Calculated properties

Task: estimate the r²SCAN ΔSCF result for a Ga atom (neighbours O at 1.96, 1.97, 2.00 and 2.01 Å; H at 1.58 Å; nearest metal Zn at 2.93 Å; 1.58 Å from the defect) at interstitial H (charge -1; as H on metal; nearest metals Ga at 1.6 Å, In at 2.7 Å, Ga at 2.7 Å, Ga at 2.9 Å and Zn at 2.9 Å) in InGaZnO4 in a low-density amorphous state at 5.24 g/cm³ (remark: not checked against measurements; a learned potential made the glass; usually not the lowest form at this charge; without the cell's charged background, about 0.2 eV higher per unit of positive charge).
Answer: ΔEB(Ga 2p) with respect to the pristine-film Ga average -0.09 eV

Task: estimate the r²SCAN ΔSCF result for a Ga atom (neighbours O at 1.87, 2.00, 2.05 and 2.06 Å; H at 1.52 Å; nearest metal Ga at 3.03 Å; 1.52 Å from the defect) at an O vacancy holding one H (charge -1; as H on metal; the missing O was bonded to 3 Ga; nearest metals Ga at 1.1 Å, Ga at 1.6 Å, Ga at 2.5 Å, Ga at 3.1 Å and Ga at 3.4 Å) in a-Ga2O3 (remark: not checked against measurements; a learned potential made the glass; metals trap two of the electrons, and in HSE06 such forms are almost never as stable as charge +1; without the cell's charged background, about 0.2 eV higher per unit of positive charge).
Answer: ΔEB(Ga 2p) with respect to the pristine-film Ga average -0.51 eV

Task: estimate the LAK ΔSCF on r²SCAN geometries result for a Ga atom (neighbours O at 1.85, 1.86 and 1.86 Å; H at 1.61 Å; nearest metal Ga at 3.08 Å; 1.61 Å from the defect) at an O vacancy holding one H (charge +1; as H on metal; the missing O was bonded to 1 In, 2 Ga and 1 Zn; nearest metals Ga at 2.0 Å, Ga at 2.2 Å, Zn at 2.2 Å, In at 2.6 Å and Ga at 2.9 Å) in a-InGaZnO (In:Ga:Zn = 2:3:1) (remark: not checked against measurements; a learned potential made the glass; includes a lasting rearrangement of the glass; without the cell's charged background, about 0.2 eV higher per unit of positive charge).
Answer: ΔEB(Ga 2p) with respect to the pristine-film Ga average 0.13 eV

Q: What does LAK ΔSCF on r²SCAN geometries give for a Ga atom (neighbours O at 1.79, 1.84 and 1.85 Å; H at 1.63 Å; nearest metal In at 3.11 Å; 1.63 Å from the defect) at an O vacancy holding one H (charge +1; as H on metal; the missing O was bonded to 2 In and 1 Ga; nearest metals Ga at 2.0 Å, In at 2.4 Å, In at 2.7 Å, In at 3.1 Å and In at 3.3 Å) in a-InGaZnO (In:Ga:Zn = 10:1:1) (remark: not checked against measurements; a learned potential made the glass; without the cell's charged background, about 0.2 eV higher per unit of positive charge)?
A: The ΔEB(Ga 2p) with respect to the pristine-film Ga average is 0.04 eV.